First-principles data

Within HSE06, manganese replacing gallium (Mn$_{Ga}$) in ZnGaInO$_{4}$ (space group #10) (Ga and Zn ordered in rows, charge +2, spin 1, about Cs symmetry, nucleus: Zn with 4 O at 1.95 to 2.12 Å, 3.38 Å from the atom with the most spin, mean of 2 alike) is found to have an eQV_zz/h (⁶⁷Zn) of 27.2 MHz, a nuclear quadrupole coupling asymmetry η of 0.22, an atomic spin population (Voronoi partitioning) of -0.003 electrons, a site-projected net spin of s character (PAW sphere) of 0.001 electrons and a d-orbital spin population in the atom's PAW sphere of -0.004 electrons.
A Zr atom (bonded to 4 O) of gaseous tetraisopropoxozirconium (Zr(OiPr)4) (isolated molecule) was studied in r2SCAN ΔSCF on r2SCAN+rVV10 geometries (remark: its lab check passed, but lacked some of these elements; less sure for a transition metal in a compound), where its Zr 3d5/2 XPS peak shift in binding energy, referenced to Zr with 4 bonded Cl neighbours in ZrCl$_{4}$ vapour equals -2.77 eV, its Zr 3d5/2 initial-state shift vs. Zr bound to 4 Cl in ZrCl$_{4}$(g) equals -2.86 eV and its screening term in ΔE$_{B}$(Zr 3d5/2) relative to Zr bound to 4 Cl in ZrCl$_{4}$(g) equals 0.09 eV.
Within RPBE, Zr on Al's site in B2 RuAl (space group Pm-3m) (remark: not checked against measurements) is found to have an Ω$_{rel}$ of 8.6 Å³, a strain derivative of the formation energy under tensile biaxial strain in the (001) plane of -110 meV/% and a formation energy change per unit tensile strain under [100] uniaxial stress of -38 meV/%.
Within detailed balance with unit sticking on optB88-vdW//rev-vdW-DF2, Hacac adsorbed on Al/Rh-terminated RhAl(110) (Hacac: acetylacetone (enol)) (remark: the same calculation in rev-vdW-DF2 missed its lab check on binding energies) is found to have a base-10 logarithm of the desorption rate constant in s⁻¹ at 200 °C of 7.3, a base-10 logarithm of the desorption rate constant in s⁻¹ at 300 °C of 9.5 and a base-10 logarithm of the desorption rate constant in s⁻¹ at 400 °C of 11.0.
Within RPBE + transition-state theory with r2SCAN vibrations, the Si adatom on the Si/Ti-terminated (001) surface of C49 TiSi$_{2}$ (ideal cut) (remark: the same calculation in r2SCAN missed its lab check on pure metals' adatoms; this ideal face wouldn't be stable in equilibrium) is found to have a log10 D of the defect itself, not weighted by its concentration, in cm²/s at 300 °C along [100] of -6.2.
8 Cl atoms/nm² at the interface between Os$_{2}$Al$_{3}$-type Ru$_{2}$Al$_{3}$(110) and Os$_{2}$Al$_{3}$-type Ru$_{2}$Al$_{3}$(110) (listed from the bottom up, close-packed rows parallel) was studied in PBEsol + Landauer transport (remark: the same calculation in r2SCAN missed its lab check on sharp joins of pure metals; an idealized interface), where its AR equals 3.49 fΩ m², its mean electron reflection probability equals 64.5 % and its specific Landauer conductance (per unit area) equals 0.1849 ×10¹⁵ S/m².
Within B2GP-PLYP-D3(BJ)//ωB97X-D3(BJ), the gas-phase dissociative ionization e⁻ + SiI(NMe2)2 → Si(NMe2)2 + I⁺ + 2 e⁻ (remark: not checked against measurements) is found to have a thermochemical onset at 0 K of 11.82 eV.
Within PBEsol ΔSCF on HSE06 geometries, a Zn atom (bonded to 4 O at 1.88 to 2.13 Å; 2.2 Å from the defect's centre; 4.3 Å into the amorphous InGa3Zn2O8 from the interface) at an O vacancy (charge +2; 2.5 Å into the amorphous InGa3Zn2O8 from the interface) in a stack of amorphous HfO2 on amorphous InGa3Zn2O8 (remark: atoms' shifts narrowly missed their lab check; one small model of the interface; includes a wider rearrangement of the stack) is found to have an E$_{B}$ − ⟨E$_{B}$⟩ for Zn 2p (average taken inside the amorphous InGa$_{3}$Zn$_{2}$O$_{8}$ without the defect) of 0.94 eV, a Zn 2p initial-state shift with respect to the average binding energy in the interior of the amorphous InGa$_{3}$Zn$_{2}$O$_{8}$ without the defect of 1.08 eV and a final-state contribution to the Zn 2p core-level shift relative to the mean line inside defect-free amorphous InGa$_{3}$Zn$_{2}$O$_{8}$ of -0.14 eV.